Computed values

Task: estimate the r2SCAN+rVV10 result for (diethylamino)trimethylsilane adsorbed on clean molybdenum (110) surface (1.12 nm² cell).
Answer: molecular E_ads, negative for exothermic adsorption -1.18 eV

Q: What does r2SCAN+rVV10 give for trimethylaluminium adsorbed on a full inhibitor layer of aniline (bound by aniline → C6H6N* + ½ H2; 2.0 per nm²) on clean tungsten (110) surface (1.48 nm² cell) (remark: not checked against measurements)?
A: The molecular E_ads, negative for exothermic adsorption is -1.50 eV.

Q: What does r2SCAN+rVV10 give for RuO4 adsorbed on a full inhibitor layer of methanesulfonic acid (bound by MeSO3H → CH3SO3* + ½ H2; 5.7 per nm²), less one molecule per cell, on clean ruthenium (0001) surface (1.57 nm² cell) (remark: not checked against measurements)?
A: The molecular E_ads, negative for exothermic adsorption is -3.23 eV.

Task: estimate the HSE06-D3(BJ)//r2SCAN+rVV10 result for MoCl5 adsorbed on a full inhibitor layer of bis(dimethylamino)dimethylsilane (bound by SiMe2(NMe2)2 + H* → SiC4H12N* + C2H7N; 2.1 per nm²), less one molecule per cell, on amorphous SiO2 with 4.1 OH/nm² (1.45 nm² cell) (remark: not checked against measurements; a better pose may have been missed; one patch of a glass that a learned potential made; the reference layer relaxed to a lower form; the slab has a lower form).
Answer: molecular E_ads, negative for exothermic adsorption -0.83 eV

Q: What does rev-vdW-DF2//r2SCAN+rVV10 give for WCl5 adsorbed on a full inhibitor layer of acetylacetone (enol) (bound by Hacac → C5H7O2* + ½ H2; 3.4 per nm²), less one molecule per cell, on clean TiN (100) facet (1.78 nm² cell) (remark: not checked against measurements)?
A: The molecular E_ads, negative for exothermic adsorption is -2.29 eV.

Task: estimate the optB88-vdW//r2SCAN+rVV10 result for SiH2Cl2 adsorbed on clean Ge(100)-p(2×2) with buckled dimers (1.28 nm² cell) (remark: not checked against measurements).
Answer: molecular E_ads, negative for exothermic adsorption -0.49 eV

Task: estimate the r2SCAN+rVV10 result for (ethylcyclopentadienyl)(pyrrolyl)ruthenium adsorbed on bare (001) face of TiSi2 in the C54 structure (Strukturbericht notation) (1.57 nm² cell) (remark: not checked against measurements; the adsorbed molecule has a nearly broken bond; the slab has a lower form).
Answer: molecular E_ads, negative for exothermic adsorption -4.39 eV

Q: What does optB88-vdW//r2SCAN+rVV10 give for tetrakis(dimethylamido)hafnium adsorbed on a full inhibitor layer of butylphosphonic acid (bound by BuPO3H2 + OH* → PC4H10O3* + H2O; 3.4 per nm²) on amorphous TiO2 with 4.1 OH/nm² (1.46 nm² cell) (remark: not checked against measurements; one patch of a glass that a learned potential made)?
A: The molecular E_ads, negative for exothermic adsorption is -1.33 eV.

Task: estimate the rev-vdW-DF2//r2SCAN+rVV10 result for tetrakis(dimethylamido)hafnium adsorbed on a full inhibitor layer of aniline (bound by aniline + OH* → C6H6N* + H2O; 3.9 per nm²) on amorphous Ta2O5 with 4.7 OH/nm² (1.27 nm² cell) (remark: not checked against measurements; one patch of a glass that a learned potential made; the slab has a lower form).
Answer: molecular E_ads, negative for exothermic adsorption -0.66 eV

Q: What does ωB97M-V//r2SCAN+rVV10 give for (cyclopentadienyl)tris(dimethylamido)hafnium adsorbed on a full inhibitor layer of CF3COOH (bound by CF3COOH + NH2* → C2O2F3* + NH3; 3.4 per nm²), less one molecule per cell, on non-crystalline Si3N4 with 4.3 surface NH2 and 4.3 surface NH per square nanometer (1.16 nm² cell) (remark: not checked against measurements; one patch of a glass that a learned potential made; the slab has a lower form)?
A: The molecular E_ads, negative for exothermic adsorption is -1.11 eV.

Q: What does rev-vdW-DF2//r2SCAN+rVV10 give for H2 adsorbed on amorphous WO3 with 4.1 OH per nm² (a model of tungsten's native oxide), carrying the product of O-H* + MoO2Cl2 → O-MoO2Cl* + HCl (1.46 nm² cell) (remark: not checked against measurements; one patch of a glass that a learned potential made; the precursor's own reaction is doubtful)?
A: The molecular E_ads, negative for exothermic adsorption is -0.03 eV.

Q: What does HSE06-D3(BJ)//r2SCAN+rVV10 give for (benzene)(1,3-cyclohexadiene)ruthenium adsorbed on amorphous MoO3 with 4.1 × 10¹⁴ OH/cm² (model of Mo native oxide) (1.46 nm² cell) (remark: not checked against measurements; one patch of a glass that a learned potential made)?
A: The molecular E_ads, negative for exothermic adsorption is -1.64 eV.

Q: What does optB88-vdW//r2SCAN+rVV10 give for tetrakis(dimethylamido)hafnium adsorbed on a full inhibitor layer of chlorotrimethylsilane (bound by SiMe3Cl + H* → SiC3H9* + HCl; 2.5 per nm²) on amorphous HfO2 with 6.7 OH/nm² (1.19 nm² cell) (remark: not checked against measurements; one patch of a glass that a learned potential made)?
A: The molecular E_ads, negative for exothermic adsorption is -1.19 eV.

Q: What does r2SCAN+rVV10 give for MoCl5 adsorbed on a full inhibitor layer of acetic acid (bound by AcOH + OH* → C2H3O2* + H2O; 5.7 per nm²) on native cobalt oxide, modelled as wurtzite CoO(0001) with 5.7 bridging OH/nm² (1.40 nm² cell) (remark: not checked against measurements; its electronic state is in doubt; the adsorbed precursor is ionized, so this holds only at about one per cell)?
A: The molecular E_ads, negative for exothermic adsorption is -0.95 eV.

Task: estimate the r2SCAN+rVV10 result for bis(cyclopentadienyl)ruthenium adsorbed on a full inhibitor layer of pyridine (bound by pyridine → C5H4N* + ½ H2; 4.7 per nm²), less one molecule per cell, on clean copper (111) surface (1.48 nm² cell) (remark: not checked against measurements).
Answer: molecular E_ads, negative for exothermic adsorption -0.71 eV

Task: estimate the r2SCAN+rVV10 result for dicarbonyl(methylcyclopentadienyl)(nitrosyl)molybdenum adsorbed on Si(100) (2×1) reconstructed surface with every dimer atom capped by one H (1.18 nm² cell) (remark: not checked against measurements).
Answer: molecular E_ads, negative for exothermic adsorption -0.57 eV

Q: What does r2SCAN+rVV10 give for dicarbonyl(methylcyclopentadienyl)(nitrosyl)molybdenum adsorbed on a full inhibitor layer of aniline (bound by aniline + OH* → C6H6N* + H2O; 4.5 per nm²) on amorphous Al2O3 with 7.2 OH per nm² (1.11 nm² cell) (remark: not checked against measurements; one patch of a glass that a learned potential made; the slab has a lower form)?
A: The molecular E_ads, negative for exothermic adsorption is -0.59 eV.

Q: What does HSE06-D3(BJ)//r2SCAN+rVV10 give for Mo(CO)6 adsorbed on AlN(0001), with NH2 on three in four of the top Al atoms and NH3 on the rest (1.00 nm² cell) (remark: not checked against measurements; the polar slab has an unscreened field)?
A: The molecular E_ads, negative for exothermic adsorption is -0.48 eV.

Task: estimate the r2SCAN+rVV10 result for butanethiol adsorbed on θ-TaN(0001), with a full layer of NH in the places of the next N (0.89 nm² cell) (remark: not checked against measurements; a structure isn't fully relaxed).
Answer: molecular E_ads, negative for exothermic adsorption -0.63 eV